Computed values

a-InGaZnO4 cooled at a rate of 3 × 10¹² K/s, Ga atom (bonded to 5 O at 1.89 to 2.02 Å), no defects, quench #8 by HSE06 on r2SCAN geometries (remark: such values missed their lab check; a learned potential made the glass) => nuclear quadrupole coupling constant C_Q of ⁷¹Ga 12.3 MHz
tetragonal perovskite BaTiO3, Co substituting for Ba, under the most favourable growth conditions for the dopant, Δμ_Co = 0 eV and Δμ_Ba = -4.45 eV relative to the elemental phases by r2SCAN with HSE06 band edges (remark: the perfect host is probably unstable at 0 K; a lower state may be missing; not checked against measurements) => formation energy at the VBM for charge state +3 -0.60 eV
WC in P-6m2, free-standing 0.43 nm thick (0001) film, 3 atomic layers, both faces W-terminated, 300 K, current along [11-20] by RPBE on rescaled r2SCAN geometries (remark: not checked against measurements; very sensitive to the Fermi level) => G_ball/W (ΔEF = -0.2 eV) 2.98 G₀/nm, G_ball/W (ΔEF = -0.1 eV) 2.87 G₀/nm, G_ball/W (ΔEF = +0.1 eV) 4.46 G₀/nm, G_ball/W (ΔEF = +0.2 eV) 6.09 G₀/nm
isolated neutral Sc–Ba diatomic system, lowest state identified, atoms colliding head-on, vs. initial relative kinetic energy by scalar-relativistic MP2 (remark: not checked against measurements) => r_min(E = 10 eV) 1.798 angstrom, r_min(E = 30 eV) 1.494 angstrom, r_min(E = 100 eV) 1.157 angstrom, r_min(E = 300 eV) 0.877 angstrom, r_min(E = 1000 eV) 0.613 angstrom, r_min(E = 3000 eV) 0.4285 angstrom
CH3C(O)CHC(C)O(ads) on CoSi2(111) with Si termination by optB88-vdW//rev-vdW-DF2 (remark: the same calculation in rev-vdW-DF2 missed its lab check; the surface itself rearranges) => formation energy relative to CH4(g), H2O(g) and H2(g) 5.07 eV
amorphous In-Ga-Zn-O (In:Ga:Zn = 1:1:2), O atom (bonded to 2 In and 2 Zn; 2.74 Å from the defect) at an O vacancy (charge +2; the missing O was bonded to 3 In and 1 Zn; nearest metals In at 2.1 Å, In at 2.2 Å, Zn at 2.4 Å, In at 2.8 Å and Zn at 3.5 Å) by HSE06 on r2SCAN geometries (remark: such values missed their lab check; a learned potential made the glass; includes a lasting rearrangement of the glass) => nuclear quadrupole coupling constant C_Q of ¹⁷O -1.64 MHz
fluorinated monoclinic HfO2(001), with 7.6 bridging F per nm², etch step HCl(g) → Cl (on 1 Hf) + H (on 1 O) (HCl splitting its H-Cl bond, starting over Hf and O), 1.06 nm² cell by r2SCAN+rVV10 (remark: not checked against measurements; no saddle was found; the surface is metastable, as it has a lower form) => activation energy from the initial state 0.00 eV
Si2 Ti1 in Fddd, orthorhombic, C54 structure, axes b < a < c, in compression along [001], other stresses relaxed by DFT (r2SCAN) => minimum phonon frequency over q-points commensurate with a small supercell at a compressive strain of 10% (excluding acoustic modes at Γ, imaginary given as negative) 3.73 THz, minimum phonon frequency over q-points commensurate with a small supercell at a compressive strain of 14% (excluding acoustic modes at Γ, imaginary given as negative) 2.05 THz
polar orthorhombic (Pca21) ZrO2 with La on 6.25% of the cation sites, compensating vacancies on 1.56% of the O sites and uncompensated vacancies on 1.56% of the O sites, stress-free, one quasi-random Zr30La2O62 cell, single domain, axis 1 the long one and 3 along the polarization as counted from fluorite by r2SCAN+rVV10 (remark: the gap is narrow, which makes responses unsure) => clamped-ion piezoelectric stress constant e33 0.58 C/m2, ion-relaxation contribution to e33 -2.38 C/m2, elastic stiffness coefficient C33, clamped-ion contribution 401 GPa
Cu(111) (clean surface), reaction Hf(NEtMe)4 → Hf(NEtMe)3* + NEtMe* (Hf(NEtMe)4 = tetrakis(ethylmethylamido)hafnium) at a full inhibitor layer of ethanol (bound by EtOH → C2H5O* + ½ H2; 4.7 per nm²), less one molecule per cell,, 1.48 nm² supercell, gas pressure 10 Pa by transition-state theory on optB88-vdW//r2SCAN+rVV10 (remark: not checked against measurements; from a constrained structure, not a true saddle; the inhibitors move aside, over an unknown barrier; with estimated vibrations) => Arrhenius activation energy for reaction from the adsorbed state (250 °C) 0.52 eV, log10 of the first-order rate constant for reaction of the adsorbed species, in s⁻¹, at 250 °C 5.9, log10 of the forward turnover frequency in s⁻¹ at 250 °C, neglecting the reverse reaction 0.3
solution-phase reaction H2O2 + SiF(OH)3 → HF + Si(OH)3(OOH) (solvent: water), 1 molar in pure water, molecules treated as undissociated, explicit solvent omitted by r2SCAN-D4/SMD//B3LYP-D4 (remark: checked against only a few measurements; the continuum hydrates HF too weakly) => change in Gibbs energy on reaction at 25 °C 58.0 kJ/mol
*CH3C → *CH2C + *H on Mo5Si3(110) (Si-terminated) by harmonic transition-state theory on rev-vdW-DF2 (remark: this method missed its lab check on barriers) => log10 of the rate constant of the forward reaction in s⁻¹ at 200 °C 7.3, log10 of the rate constant of the forward reaction in s⁻¹ at 300 °C 8.2, log10 of the rate constant of the forward reaction in s⁻¹ at 400 °C 8.8, log10(k_rev/s⁻¹) at 300 °C, per site at unit coverages 8.4